Calculated properties

* reaction Pt(CH3)2(Cp)* → Pt(CH3)2* + (Cp)* on Pt(111): harmonic transition-state theory on optB88-vdW//rev-vdW-DF2 (remark: the same calculation in rev-vdW-DF2 missed its lab check on barriers) log10(k_rev/s⁻¹) at 300 °C, per site at unit coverages 6.4
* Ru diffusion along the coincidence-site-lattice interface between Cu(111) and N-terminated WC-structured TaN(0001), matched at 4:3 surface cells, rotated by 30°, TaN strained by -0.6% and -0.6%: r2SCAN meta-GGA (remark: this method missed its lab check; an idealized interface) relative stability of substitutional Ru (energy above the lowest-energy Ru state there) 0.00 eV, energy of substitutional Ru paired with an Cu-site vacancy, relative to the lowest-energy Ru state there 0.33 eV
* H-modified Cu(111) (27.3 H nm⁻² added to the bare surface), recoil ejection of H from the surface, kick along the outward normal to the H atom, which has 3 H-Cu bonds to the surface and is outermost, 0.66 nm² cell at 0 K, one trajectory after a recoil of 2.684 eV: r²SCAN molecular dynamics (remark: may be off, as the trajectory didn't conserve energy well) sphere-integrated magnetic moment on the H after 2.45 fs 0.00 Bohr magnetons, sphere-integrated magnetic moment on the H after 5.42 fs 0.00 Bohr magnetons, sphere-integrated magnetic moment on the H after 9.63 fs 0.30 Bohr magnetons, sphere-integrated magnetic moment on the H after 15.15 fs 0.35 Bohr magnetons, sphere-integrated magnetic moment on the H after 21.57 fs 0.37 Bohr magnetons
* unsupported (111) nanosheet comprising 5 cationic layers of orthorhombic Pbcn-Hf0.5Zr0.5O2, indexed on a 4.9 × 5.7 × 5.2 Å cell, Hf and Zr in alternate planes, with 2 × (O replaced by 2 F) on each face per 48 Å² cell: PBEsol on r²SCAN+rVV10 geometries (remark: not checked against measurements) specific surface energy (mean of both faces, relative to the crystal and free HF and H2O at 0 K) -0.22 J/m², relative energy ΔE with the bulk m-phase (P21/c) and isolated HF and H2O at 0 K as reference states 80.6 meV per cation, E(parent bulk) − E(monoclinic P21/c bulk) 146.2 meV per cation, absolute vacuum-level difference between the two surfaces 0.06 eV
* Br + In(CH3)3 → HBr + In(CH2)(CH3)2 (abstraction, gas phase): PW6B95-D3(BJ) on a saddle from the learned potential OrbMol-v2 (remark: not checked against measurements; DFT didn't confirm this saddle) electronic energy of the doublet transition state relative to the separated reactants 18.5 kJ/mol
* amorphous In-Ga-Zn oxide (In:Ga:Zn = 2:3:1), Ga atom (bonded to 4 O; 3.90 Å from the defect) at interstitial H (charge -1; as a hydroxyl; nearest metals In at 2.6 Å, Ga at 2.8 Å, In at 2.9 Å, Ga at 3.0 Å and In at 3.1 Å): LAK on r²SCAN geometries (remark: such values missed their lab check; a learned potential made the glass; metals trap two of the electrons, and in HSE06 such forms are almost never as stable as charge +1; includes a lasting rearrangement of the glass) ⁷¹Ga quadrupole coupling constant (C_Q) 14.4 MHz
* near-interface O vacancy with incorporated H in the HfO2/Si(001) stack, 1.1 Å into the amorphous HfO2 from interface 1, the upper (001) face of Si against HfO2: HSE06 hybrid DFT (remark: one site in one model; not checked against measurements) H binding energy at fixed charge state q = 0 (free-atom reference, positive = bound) 1.54 eV, binding energy relative to an isolated H atom with the Fermi level at the Si valence band maximum (positive = bound) 3.07 eV, hydrogen binding energy referenced to the free atom for a Fermi level in the middle of the silicon band gap (positive when bound) 2.51 eV
* cubic equiatomic iron-cobalt (space group #221), in shear on (110) along [001], other stresses relaxed: DFT (PBEsol) (remark: past the first instability in PBEsol) true (Cauchy) shear stress when sheared by 21% 20.3 GPa, true (Cauchy) shear stress when sheared by 24.5% 20.7 GPa, true (Cauchy) shear stress when sheared by 28% 20.4 GPa, true (Cauchy) shear stress when sheared by 31.5% 19.5 GPa
* reactant complex of the gas-phase protolysis Nb((CH3)3CN)(N(CH3)2)3 + N2H4 → Nb((CH3)3CN)(N(CH3)2)2(NH2NH) + HN(CH3)2, singlet: PBE0-D3(BJ)//ωB97X-D3(BJ) (remark: not checked against measurements) enthalpy minus the summed enthalpies of the isolated reactants, all at 298 K -38.2 kJ/mol
* corundum-type gallium(III) oxide, tungsten-for-gallium substitution, charge +3, no free-carrier scattering, averaged over directions: HSE06 (partly with r²SCAN force constants) + T-matrix and Boltzmann transport (remark: the same calculation in r2SCAN missed its lab check on dopants that give free carriers; the defect's scattering is probably a little low) 300 K lattice thermal conductivity at a defect density of 1E17 cm-3 14.7 W/m·K, lattice thermal conductivity κ_L (300 K, 1e18 defects/cm³) 14.6 W/m·K, lattice thermal conductivity κ_l (300 K, 1e19 defects/cm³) 14.1 W/m·K, lattice heat conductivity for 1 × 10²⁰ defects per cubic centimetre at 300 K 11.3 W/m·K, lattice thermal conductivity at 300 K for a defect concentration of 1 × 10²¹ cm⁻³ 6.03 W/m·K
* the reaction Rh(EtCp)(cod)* → Rh(EtCp)* + cod* on Rh(211) precovered with 11.2 H per nm², 1.78 nm² cell, cod: 1,5-cyclooctadiene: harmonic transition-state theory on r²SCAN+rVV10//rev-vdW-DF2 (remark: the same calculation in rev-vdW-DF2 missed its lab check on clean surfaces' barriers; the barrier may be too high, as the path starts above the reactants' lowest state; a lower path, on which other bonds change too, may exist; DFT didn't follow the whole path; the slab's lower magnetic state isn't used; may be too fast, as any rise to the separated fragments isn't counted) log₁₀ of the reaction probability per gas-surface collision at 300 °C, without blocking by the layer 0.0
* monoclinic zirconium dioxide (space group #14), chlorine-for-oxygen substitution, on the O site with 3 Zr neighbours at a mean 2.09 Å, net spin 0 μB at charge +3 and 1 μB at charge +2, in a metastable form at charge +2: r2SCAN meta-GGA (remark: it has rearranged away from the named sites; the same atoms are lower as another defect; one charge is never the lowest (negative U); one vibration describes it poorly; one charge would lose its carrier to a band; from an extrapolated curve; such values missed their lab check) S (q = +3, from the q = +2 geometry) 50
* α-cristobalite SiO2(101) with 2.4 OSiMe3 and 2.4 OH per nm², C atom (in a molecule with no bond to the surface; bonded to 3 H and O; one of 3 alike) of intact adsorbed SiPh(OMe)3, coverage 0.61 per nm²: r²SCAN ΔSCF on r²SCAN+rVV10 geometries (remark: not checked against measurements; one of several forms of this termination) shift of the C 1s binding energy relative to C bonded to 3 H and O in gaseous SiPh(OMe)3 -0.75 eV, initial-state part of the C 1s shift (relative to C bonded to 3 H and O in gaseous SiPh(OMe)3) 0.23 eV, final-state (screening) part of the C 1s shift (relative to C bonded to 3 H and O in gaseous SiPh(OMe)3) -0.98 eV
* Ge at the [1-10] Σ11 (332) symmetric tilt grain boundary in bcc Mo, substituting for Mo 0.7 Å from the boundary plane, one solute atom per 0.93 nm²: r2SCAN meta-GGA (remark: this method missed its lab check) segregation energy from substitutional solution in bulk molybdenum (negative when the solute is bound) -0.73 eV
* amorphous phase of In-Ga-Zn-O with 1:1:4 cation stoichiometry, Ga atom (with a share of the trapped electrons; neighbours O at 1.93, 2.01, 2.01 and 2.08 Å; nearest metal Ga at 2.65 Å; 1.6 Å from the defect) at an O vacancy (charge 0; the missing O was bonded to 2 Ga and 2 Zn; nearest metals Ga at 1.5 Å, Ga at 1.6 Å, Zn at 2.5 Å, Zn at 2.8 Å and Zn at 3.3 Å): HSE06 on r²SCAN geometries (remark: such values missed their lab check; a learned potential made the glass; includes a lasting rearrangement of the glass; the sign means little, as η is near 1) ⁷¹Ga quadrupole coupling constant (C_Q) -7.9 MHz, quadrupole asymmetry parameter η 0.88
* polar orthorhombic (Pca21) HfO2 with Ti on 12.5% of the cation sites, (001) film at 0% biaxial strain, one quasi-random Hf28Ti4O64 cell, lowest unconstrained path found for polarization reversal in 32 formula units: r²SCAN+rVV10 (remark: not checked against measurements; the path passes a structure below both polar states) ferroelectric switching barrier 32.4 meV per formula unit
* gaseous Mo(NtBu)(OH)2, name: (tert-butylimido)dihydroxomolybdenum: G0W0@ωB97X-D3(BJ)//ωB97X-D3(BJ) (remark: not checked against measurements; a ground state's spin is unsure) E_B of occupied level 13 (numbered from the HOMO, degenerate levels grouped) 15.7 eV, E_B of occupied level 14 (numbered from the HOMO, degenerate levels grouped) 17.0 eV, E_B of occupied level 15 (numbered from the HOMO, degenerate levels grouped) 18.0 eV, E_B of occupied level 16 (numbered from the HOMO, degenerate levels grouped) 22.5 eV, E_B of occupied level 17 (numbered from the HOMO, degenerate levels grouped) 23.2 eV, E_B of occupied level 18 (numbered from the HOMO, degenerate levels grouped) 26.9 eV
* wurtzite aluminum nitride, native nitrogen interstitial paired with a zirconium-for-aluminum substitution, charge 0: r2SCAN meta-GGA Q_N (Bader, single atom at r = 1.0 Å from the defect centre) -1.43 e, Q_N (Bader, single atom at r = 1.5 Å from the defect centre) -1.44 e, Q_N (Bader, single atom at r = 2.3 Å from the defect centre) -2.24 e, Q_Al (Bader, single atom at r = 2.4 Å from the defect centre) 2.43 e, Q_N (Bader, single atom at r = 2.4 Å from the defect centre) -2.20 e, Q_Al (Bader, single atom at r = 2.5 Å from the defect centre) 2.39 e
* gaseous NO, name: nitric oxide: binary-encounter-Bethe (BEB) theory on G0W0 levels//ωB97X-D3(BJ) (remark: not checked against measurements) peak position of the electron-impact ionization cross section 100 eV
* H-terminated Ge(111) (one H per top Ge atom) with 9.6 H per nm² additionally adsorbed, reaction 1/2 H2(g) → H(surface), 1.25 nm² cell: RPBE//r²SCAN+rVV10 (remark: r2SCAN+rVV10 missed its lab check on metals; a rebuilt layer, which a real surface needn't reach) coverage-averaged reaction energy, 0 → this coverage 0.24 eV, coverage-averaged reaction energy, 6.4 nm⁻² → this coverage 0.21 eV
* wurtzite gallium(III) nitride, native nitrogen interstitial paired with a scandium-for-gallium substitution, net spin 2 μB at charge +1 and 1 μB at charge 0: HSE06 hybrid DFT (remark: such barriers missed their lab check, and real ones can be far lower) E_b (Marcus), electron capture, q = +1 0.11 eV, Marcus barrier for hole capture in charge state 0 0.02 eV
* monolayer of MoS2, then modified (S replaced by O: 2.9 per nm²), recoil ejection of Mo from the surface, kick along the outward normal to the Mo atom, which has 4 Mo-S and 2 Mo-O bonds to the surface and lies 1.66 Å below the highest atom, 1.40 nm² cell at 0 K, one trajectory after a recoil of 19.8 eV: r²SCAN molecular dynamics ΔE_pot at 81.66 fs 14.11 eV, ΔE_pot at 105.66 fs 14.23 eV, ΔE_pot at 133.37 fs 15.20 eV, ΔE_pot at 165.19 fs 16.22 eV, ΔE_pot at 204.19 fs 15.63 eV
* cleavage of the Si–Si bond in the Si cluster model Si(SiH3)2(OH)-SiH3 by aqueous OH⁻, no further explicit waters, etchant at 1 mol/L, associative path: LC-ωPBE-D3(BJ)/SMD//B3LYP-D4 (remark: this method missed its lab check; with so few waters the separated reactants lie too high, so the etchant seems too reactive) relative Gibbs energy of the post-reaction complex (25 °C, separated reactants as zero) -110.3 kJ/mol
* low-density amorphous structure of InGaZnO4 at 4.75 grams per cubic centimetre, O atom (bonded to 1 In and 2 Ga; 3.84 Å from the defect) at two interstitial H from a split H2 (charge 0; as one H on metal and a hydroxyl; the metals nearest to either H are Zn at 1.9 Å, In at 1.9 Å, Ga at 2.4 Å, In at 2.5 Å and Zn at 3.2 Å): r2SCAN meta-GGA (remark: not checked against measurements; a learned potential made the glass; with the core hole its sign may differ) initial-state oxygen 1s core-electron binding energy minus its mean value in the film without defects 0.51 eV, initial-state contribution to the O 1s binding energy shift, referenced to the same atom with no defect present 0.18 eV
* amorphous indium zinc oxide with an atomic In:Zn ratio of 2:1, O atom (bonded to 3 In and 1 Zn; to 4 In and 1 Zn without the defect; 2.49 Å from the defect) at an O vacancy (charge +2; the missing O was bonded to 3 In and 1 Zn; nearest metals In at 2.0 Å, Zn at 2.4 Å, In at 2.5 Å, In at 2.6 Å and Zn at 3.2 Å): HSE06 on r²SCAN geometries (remark: such values missed their lab check; a learned potential made the glass) C_Q(¹⁷O) -2.00 MHz
* reaction Mo((CH3)3CN)2(N(CH3)2)2* → Mo((CH3)3CN)(N(CH3)2)2* + (CH3)3CN* on Mo/Si-terminated tetragonal MoSi2(110): r²SCAN+rVV10//rev-vdW-DF2 (remark: the same calculation in rev-vdW-DF2 missed its lab check) activation barrier relative to the adsorbed reactant 0.45 eV, E_TS − E(gas-phase reactant) -2.85 eV
* lutetium-doped Hf0.5Zr0.5O2 in the polar Pca2_1 phase, Lu on 6.25% of cation sites with compensating V_O on 1.56% of O sites, (111) film at -2% biaxial strain, one quasi-random Hf15Zr15Lu2O63 cell, uniform polarization reversal with the polar and spacer layers swapping roles: r²SCAN+rVV10 (remark: this method missed its lab check; real films switch at far lower fields) ideal coercive field from the steepest point of the switching energy profile, forward 8.9 MV/cm, homogeneous-switching coercive field from the path's steepest slope, backward 8.1 MV/cm
* decomposition of AlCl3* to AlCl2* + Cl* over aluminum-terminated Al3Ti(110) with preadsorbed fluorine (15.0 atoms/nm²), 1.4 nm² cell: rev-vdW-DF2 (remark: this method missed its lab check on clean surfaces' barriers; the surface itself rearranges; the layer rearranges into a lower form than its reference; an adsorbed state may be short-lived; the saddle has no imaginary mode on a rigid slab; counts from the reactant's rearranged layer; may include a further rebuilding of the surface) activation barrier relative to the adsorbed reactant 0.59 eV
* trigonal divanadium nitride (space group #162), chromium-for-vanadium substitution: PBEsol on r²SCAN geometries (remark: not checked against measurements) defect formation energy of dissolved Cr, chemical potentials fixed by bulk Cr and bulk V 0.91 eV
* hydroxylated α-Al2O3(0001), with 5.1 terminal OH and 5.1 bridging OH per nm², surface O atom (bonded to Al, and to Si of the adsorbate; level with the adsorbate-free surface's top heavy atom) beside the adsorbed product of the step O-H* + SiMe3(NMe2) → O-SiMe3* + HNMe2, coverage 0.73 per nm²: r²SCAN ΔSCF on r²SCAN+rVV10 geometries (remark: its lab check passed, but had no case like this; the product may have lower forms) BE(O 1s) relative to E_vac of the surface prior to adsorption (single-line experimental calibration) 536.05 eV, O 1s BE shift from the substrate signal -0.47 eV, initial-state term of ΔE_B(O 1s) relative to the substrate line -0.82 eV, screening component of the substrate-referenced oxygen 1s binding-energy shift 0.35 eV
* single W adatom on Ta(110) with Ge in a quarter of its top layer: RPBE (remark: not checked against measurements; a lower route may have been missed; a lower site may have been missed; the adatom is metastable, as it's lower once it enters or rearranges the surface; it may sink or react before it hops; the clean slab's structure differs between functionals; the added element's arrangement is assumed) exchange diffusion barrier with a surface atom 0.409 eV
* zinc blende indium(III) phosphide, antisite phosphorus on the indium sublattice paired with a magnesium-for-indium substitution, charge +1, Cs symmetry, local vibrational mode: the 9th highest of 12 found about its light atoms, in a phonon gap: r2SCAN meta-GGA (remark: its lab check passed, but had no case like this; further local modes may be missing) harmonic wavenumber ν̃ 206 cm^-1, ω_harm (²⁶Mg substituted for ²⁴Mg at the defect Mg) 204 cm^-1